CsCl-type MnPd
functional: DFT-PBEsol
density of electronic states g(E) within roughly 0.4 eV on either side of the Fermi level: 0.656 states/eV per atom